Calculated properties

[HSE06 hybrid DFT] InAl3Sb2As2 (R3m), -1.5% isotropic strain within the (0001) plane: calculated band gap = 0.37 eV
[DFT-LDA] PbZn7O8 (P3m1), +1.5% isotropic strain within the (0001) plane: calculated band gap = 1.17 eV
[HSE06 hybrid DFT] LaCdPSe (R-3m), on the lattice of LaCdPS: calculated band gap = 0.98 eV
[B1WC] Hg2TlAlCl4 (Cm): calculated band gap = 2.30 eV
[HISS] NaCrS2 (P-3m1): calculated band gap = 2.93 eV
[M06-SX] Pb2Mg2SSe3 (P4mm), -1.5% biaxial strain in the (110) plane: calculated band gap = 1.63 eV
[r2SCAN meta-GGA] In2AlAs3 (Cmcm): calculated band gap = 0.00 eV
[HISS] Cd2InTaO6 (R3), same cell size and shape as Mn2InTaO6: calculated band gap = 5.16 eV
[MS2] CrV2WN4 (P-6m2): calculated band gap = 0.00 eV
[r2SCAN meta-GGA] MgCdGe2P3As (P1): calculated band gap = 1.51 eV
[HSE06 hybrid DFT] La4PtSeS2 (Imma), Imma-ordered, unlike-pair fraction 62%: calculated band gap = 0.00 eV
[HSE12+SOC] stannite-type Cu2HgGeS4, +2% isotropic strain within the (100) plane: calculated band gap = 1.56 eV [experiment: unstrained Cu2HgGeS4 (high-temperature orthorhombic, Pmn21): band gap = 1.6 eV]
[DFT-LDA] C4H8N3O4As (P1), under 1 GPa pressure: calculated band gap = 3.35 eV
[HSE06 hybrid DFT] Cd2Au2AsSb (P3m1): calculated band gap = 0.00 eV
[HSE06 hybrid DFT] Rb2MnBr4 (Fmmm), +2% strain applied along the [001] axis: calculated band gap = 4.50 eV
[DD-r²SCANH] InSnO3 (P-31m): calculated band gap = 3.05 eV
[HSE06 hybrid DFT] Y2AuCd (Fm-3m): calculated band gap = 0.00 eV
[DFT-LDA] SrPd3B (Imma): calculated band gap = 0.00 eV
[HSE06 hybrid DFT] La8W2Te4SeS (C2/m): calculated band gap = 0.00 eV
[LDA (VWN)] MgHgZnS3 (P3m1): calculated band gap = 0.78 eV
[DFT (PBEsol)] Ti5MoCo4 (P4/mmm): calculated band gap = 0.00 eV
[AK13] C6H14N2Te10 (P-1), -2.4% uniaxial strain along [100]: calculated band gap = 0.85 eV
[DFT (PBEsol)] HfTa2SiC4 (R3m): calculated band gap = 0.00 eV
[HSE06 hybrid DFT] Cs2AuAs (Cmcm): calculated band gap = 1.52 eV
[r2SCAN meta-GGA] SrO2 (I4/mmm), -1% strain applied along the [100] axis: calculated band gap = 3.48 eV
[DFT (PBEsol)] Co5CuAg6 (Cmmm): calculated band gap = 0.00 eV
[GW (G0W0 from PBE)] RbCl3 (R-3m): calculated band gap = 5.84 eV
[WC] CoIr3 (Pm-3m), -1.2% biaxial strain in the (001) plane: calculated band gap = 0.00 eV
[HISS] ZrFeNi6 (P4/mmm): calculated band gap = 0.00 eV
[r²SCAN+rVV10] La3Fe2O7 (I4/mmm): calculated band gap = 0.00 eV
[HSE06 hybrid DFT] NiAs-type AlAs (P63/mmc), +2% uniaxial strain along [0001], other dimensions held: calculated band gap = 0.00 eV [experiment: unstrained AlAs (F-43m): band gap = 2.16 eV (approximate)]
[PBEsol+DMFT] BaLuCuAlO5 (P4mm), same cell size and shape as BaLuCuFeO5: calculated band gap = 0.78 eV